the product complex of the gas-phase ligand exchange ZrF4 + Al(CH3)3 → Zr(CH3)F3 + Al(CH3)2F, singlet by ωB97X-D3(BJ) -> Zr-F distance (bond that the reaction breaks) 2.14 Å, Zr-F Mayer bond order (bond that the reaction breaks) 0.39, Al-C distance (bond that the reaction breaks) 4.18 Å, Al-C Mayer bond order (bond that the reaction breaks) 0.00, Zr-C distance (bond that the reaction forms) 2.19 Å, Zr-C Mayer bond order (bond that the reaction forms) 1.09
gaseous MoI5, name: molybdenum pentaiodide by r2SCAN-D4//ωB97X-D3(BJ) (remark: not checked against measurements; a ground state's spin is unsure) -> adiabatic ionization energy (the cation is rearranged) 7.90 eV
N-doped anatase TiO2 (2 N on O sites and 1 O vacancy per 16 formula units), stress-free Pm cell, most stable ordering found, in the frame of the ideal anatase cell with a ≤ b by PBEsol (remark: not checked against measurements) -> lattice constant a 3.748 Å, lattice constant b 3.796 Å, lattice constant c 9.712 Å, volume per formula unit 34.54 Å³, largest deviation of a cell angle from 90° 0.3 degrees
tetragonal BaTiO3 in P4mm, As on Ba's site by HSE06 (remark: the perfect host is probably unstable at 0 K; the carriers may be the host's own; a charge may not be stable; a further charge may be stable) -> highest stable charge 3 e
complexation reaction [RuOF4(H2O)] + HF ⇌ [RuOF4(HF)] + H2O in aqueous medium by r2SCAN-D4/SMD//B3LYP-D4 with no outer waters (remark: not checked against measurements, and ωB97M-V/SMD's mean absolute error on binding constants is 8.1 log units) -> log10 of the equilibrium constant at 25 °C -8.9
non-crystalline In–Ga–Zn oxide with [In]:[Ga]:[Zn] = 3:2:1, O atom (bonded to 3 In and 1 Zn; 3.87 Å from the defect) at interstitial H (charge +1; as a hydroxyl; nearest metals In at 2.6 Å, Ga at 2.6 Å, In at 2.8 Å, In at 3.1 Å and In at 3.1 Å) by LAK on r2SCAN geometries (remark: such values missed their lab check; a learned potential made the glass; includes a lasting rearrangement of the glass) -> quadrupole coupling C_Q of ¹⁷O 1.83 MHz
gas-phase reaction WO2HBr → WO2 + HBr by PBE0-D3(BJ) -> magnitude of the transition state's imaginary frequency 465 cm-1, W-H distance in the transition state (breaking bond) 2.804 Å, W-Br distance in the transition state (breaking bond) 2.707 Å, Br-H distance in the transition state (forming bond) 1.449 Å
a C dangling bond (backed by three C, a C on a Si site of the top layer) near the interface of SiO2 on the polar faces of 4H-SiC (model 4), 0.9 Å into the 4H-SiC from interface 1, the Si face, (0001), of 4H-SiC against SiO2, total charge +1, reaction: C-H + H on an anion → bare C + H2 by HSE06 (remark: one path at one site in one model; this method missed its lab check) -> reverse barrier 0.96 eV
Co in P63/mmc, cleavage through a sheet of Te on Co sites in the (0001) plane, 4.78 Te per nm² or 1 per 4 primitive cells of the plane, neutral cell, cut between atomic planes 1.98 Å apart by PBEsol -> traction (at a rigid opening of 2.2 Å) 4.07 GPa
amorphous indium-zinc oxide (1:1 In:Zn), O atom (bonded to 3 In and 1 Zn; 2.56 Å from the defect) at an O vacancy (charge 0; the missing O was bonded to 4 In; nearest metals In at 1.7 Å, In at 2.2 Å, In at 2.3 Å, In at 2.6 Å and Zn at 3.1 Å) by r²SCAN (remark: such values missed their lab check; a learned potential made the glass; includes a lasting rearrangement of the glass) -> quadrupole coupling C_Q of ¹⁷O 2.79 MHz, field-gradient asymmetry η 0.72
an isolated pair of neutral Ar and Pt atoms, lowest electronic state found, relative to the separate atoms by scalar-relativistic ωB97M-V (remark: not checked against measurements; lacks spin-orbit coupling, which matters here) -> interaction energy (1 Å apart) 142.4 eV, interaction energy (1.1 Å apart) 90.14 eV, interaction energy (1.2 Å apart) 57.74 eV, interaction energy (1.3 Å apart) 37.01 eV, interaction energy (1.4 Å apart) 23.51 eV, interaction energy (1.5 Å apart) 14.68 eV
single gas-phase pair of neutral Y and La atoms, lowest electronic state found, relative to the separated-atom limit by scalar-relativistic r2SCAN (remark: not checked against measurements) -> interaction energy (0.8 Å apart) 621.7 eV, interaction energy (0.9 Å apart) 398.8 eV, interaction energy (1 Å apart) 265.0 eV
gas-phase dissociative electron attachment e⁻ + AlH(OtBu) → AlH⁻ + OtBu by ωB97M-V//ωB97X-D3(BJ) (remark: not checked against measurements) -> thermochemical threshold energy at 0 K 3.28 eV
gas-phase silylation Rh(hfac)(CO)2 + Si2H6 → Rh(SiH3)(CO)2 + SiH3OC(CF3)(CHC(CF3)(O)), hfac: hexafluoroacetylacetonate by transition-state theory with Eckart tunneling on ωB97M-V//ωB97X-D3(BJ) (remark: not checked against measurements) -> log10 of the rate constant in cm³ molecule⁻¹ s⁻¹ (100 °C, high-pressure limit) -25.9, log10 of the rate constant in cm³ molecule⁻¹ s⁻¹ (200 °C, high-pressure limit) -23.6, log10 of the rate constant in cm³ molecule⁻¹ s⁻¹ (300 °C, high-pressure limit) -22.0, log10 of the rate constant in cm³ molecule⁻¹ s⁻¹ (400 °C, high-pressure limit) -21.0
O interstitial in 3:1:2 (In:Ga:Zn) amorphous In-Ga-Zn oxide, at a site where it rests at charge 0 as a peroxide ion, with O bonded to Ga at 1.95 Å, Zn at 2.38 Å, and O bonded to Zn at 1.98 Å, In at 2.40 Å, In at 2.50 Å by HISS (remark: a learned potential made the glass; not checked against measurements, and a related check on crystals missed; a single hole may be bound too weakly; one site in one model; includes a lasting rearrangement of the glass) -> effective correlation energy U -0.71 eV
freestanding Hf0.5Zr0.5O2 membrane with (112) faces and 8 cation layers, derived from the tetragonal P42/nmc polymorph, 3.6 x 3.6 x 5.2 Å reference cell for hkl, interleaved Hf and Zr planes, top and bottom surfaces each with 3 H2O adsorbed per 37 Å² cell by LDA on r2SCAN+rVV10 geometries (remark: not checked against measurements; it may have no barrier to the lower form; only metastable) -> energy relative to the bulk monoclinic (P21/c) phase and free H2O at 0 K -61.9 meV per cation
clean 2×1-reconstructed Si(001), reaction AsH2C(CH3)3(g) → AsHC(CH3)3* + H* (dissociative adsorption) at facing atoms of two dimer rows (bare Si and bare Si), periodic cell with a 2.36 nm² cross section by HSE06-D3(BJ)//r2SCAN+rVV10 (remark: not checked against measurements; a state with two lone dangling bonds may have a lower, spin-polarized form) -> reaction energy (from the separated reactants to the product) -2.59 eV
bare ruthenium(0001), reaction Ru(chd)(CO)3 → C9H7O3Ru* + H* (by C-H scission; Ru(chd)(CO)3 = tricarbonyl(1,3-cyclohexadiene)ruthenium) at a full inhibitor layer of butanethiol (bound by BuSH → C4H9S* + ½ H2; 5.7 per nm²), lateral cell area: 1.57 nm² by optB88-vdW//r2SCAN+rVV10 (remark: not checked against measurements; from a constrained structure, not a true saddle) -> transition-state energy (relative to the separated reactants) 5.45 eV, activation barrier (from the adsorbed state) 6.06 eV, shift of the transition-state energy by the inhibitor (inhibited less uninhibited surface, each at its best site) 7.58 eV
pseudomorphic Al0.25Ga0.75N on GaN(0001), Al atom (bonded to 4 N at 1.90 Å; 1.0 Å into the Al0.25Ga0.75N from the interface at the N face (000-1) of GaN) in a stack by HSE06 (remark: one small model of the interface; the alloy is an ordered stand-in) -> intrinsic-atomic-orbital (IAO) charge of Al (ground state) 1.08 e
m-hafnium oxide, Ru interstitial, charge +1, spin 1/2, about Ci symmetry, nucleus: Ru with 4 O at 2.06 to 2.07 Å and 2 Hf at 2.52 Å, part of the defect and with the most spin by HSE06 (remark: transition-metal guests' couplings missed their lab check; the orbital term is left out, and may be large) -> principal ¹⁰¹Ru hyperfine value (smallest in size) -105 MHz, principal ¹⁰¹Ru hyperfine value (middle in size) -132 MHz, principal ¹⁰¹Ru hyperfine value (largest in size) -192 MHz, core-polarization part of the isotropic ¹⁰¹Ru hyperfine coupling 17.9 MHz
(41-51) twin boundary of WC-structured MoP by PBEsol (remark: not checked against measurements) -> work of separation 3.34 J/m²
amorphous InGaZnO4, Zn atom (neighbours O at 1.84, 1.90 and 1.94 Å; nearest metal Ga at 2.76 Å; 2.76 Å from the defect) at an O vacancy (charge +2; the missing O was bonded to 1 Ga and 2 Zn; nearest metals Zn at 2.6 Å, Zn at 2.8 Å, Zn at 2.9 Å, Ga at 2.9 Å and Ga at 3.5 Å) by LAK ΔSCF on r2SCAN geometries (remark: not checked against measurements; a learned potential made the glass; without the cell's charged background, about 0.2 eV higher per unit of positive charge) -> core-level Zn 2p binding-energy shift (relative to its element's mean in the defect-free film) 1.08 eV
amorphous In-Ga-Zn oxide (In:Ga:Zn = 4:2:3), O atom (bonded to 3 Ga and 1 Zn; 4.00 Å from the defect) at interstitial H (charge -1; as a hydroxyl; nearest metals Zn at 2.7 Å, Ga at 2.7 Å, Zn at 2.7 Å, In at 2.8 Å and In at 3.0 Å) by HSE06 on r2SCAN geometries (remark: such values missed their lab check; a learned potential made the glass; metals trap two of the electrons, and in HSE06 such forms are almost never as stable as charge +1; includes a lasting rearrangement of the glass) -> quadrupole coupling C_Q of ¹⁷O 2.48 MHz
monoclinic arsenic triselenide in P2_1/c, Se-site S, occupying the 4e lattice site, which has 2 arsenic nearest neighbours at 2.41 Å on average, with atoms exchanged with the pure elemental phases by r2SCAN+rVV10 with HSE06 band edges (remark: not checked against measurements) -> formation energy with Fermi level in mid gap -0.09 eV, most stable charge with Fermi level in mid gap 0.00 e